{"formula": "GeS", "sg": "Fm3̄m", "case": "constrained to the GeSe lattice", "xc": "r2SCAN", "mean distance to the closest neighbouring atom [Å]": 2.808, "average S-site bond length (6 nearest neighbors) [Å]": 2.808}
{"formula": "MgPbSnSe₃", "sg": "P3m1", "case": "constrained to the MgPbSnS₃ lattice", "xc": "r2SCAN", "mean distance to the closest neighbouring atom [Å]": 2.792, "average Se-site bond length (6 nearest neighbors) [Å]": 2.848}
{"formula": "Cu2CdSnSe4", "sg": "Pmm2", "case": "+3% shear strain between [001] and [010]", "xc": "r2SCAN", "mean distance to the closest neighbouring atom [Å]": 2.453, "shortest Se–X distance (X in the first shell) [Å]": 2.390, "d_max from Se to its first coordination shell [Å]": 2.722}
{"formula": "Li₃SbO₄", "sg": "I4/mmm", "case": "constrained to the Li₃UO₄ lattice", "xc": "PBEsol", "mean distance to the closest neighbouring atom [Å]": 2.038, "average Sb-site bond length (6 nearest neighbors) [Å]": 2.112}
{"formula": "Ca2AlTaO6", "sg": "Fm-3m", "case": "on the lattice of Sr2AlTaO6", "xc": "HSE06", "mean distance to the closest neighbouring atom [Å]": 2.088, "average Ca-site bond length (12 nearest neighbors) [Å]": 2.752}
{"formula": "LaTiAl₂O₆", "sg": "P3̄m1", "case": "constrained to the LaLuAl₂O₆ lattice", "xc": "PBEsol", "mean distance to the closest neighbouring atom [Å]": 1.955, "average Ti-site bond length (6 nearest neighbors) [Å]": 2.198}
{"formula": "Pd3Al5", "sg": "Pmmm", "case": "on the lattice of Ag3Al5", "xc": "r2SCAN", "mean distance to the closest neighbouring atom [Å]": 2.752, "average Pd-site bond length (12 nearest neighbors) [Å]": 2.877}
{"formula": "Ca₃Au₂Cd₂Sb₄", "sg": "P3̄m1", "case": "constrained to the Ca₃Au₂Zn₂Sb₄ lattice", "xc": "r2SCAN", "mean distance to the closest neighbouring atom [Å]": 2.878, "average Cd-site bond length (4 nearest neighbors) [Å]": 2.870}
{"formula": "Ti₂Pd₃Au₄", "sg": "C2/m", "case": "constrained to the Hf₂Pd₃Au₄ lattice", "xc": "r2SCAN", "mean distance to the closest neighbouring atom [Å]": 2.765, "average Ti-site bond length (12 nearest neighbors) [Å]": 2.875}
{"formula": "LaFCl₂", "sg": "P6₃/mmc", "case": "(0001)-plane biaxial strain: +1.6%, cell clamped out of plane", "xc": "HSE06+D3", "mean distance to the closest neighbouring atom [Å]": 2.719, "shortest Cl–X distance (X in the first shell) [Å]": 3.000, "d_max from Cl to its first coordination shell [Å]": 3.000}
{"formula": "Y₆Te₂S", "sg": "C2/m", "case": "constrained to the In₆Te₂S lattice", "xc": "r2SCAN", "mean distance to the closest neighbouring atom [Å]": 2.908, "average Y-site bond length (6 nearest neighbors) [Å]": 3.278}
{"formula": "Sc₄RuCu₂Zn", "sg": "R3̄m", "case": "constrained to the Sc₄RuPd₂Zn lattice", "xc": "r2SCAN", "mean distance to the closest neighbouring atom [Å]": 2.779, "average Cu-site bond length (14 nearest neighbors) [Å]": 3.027}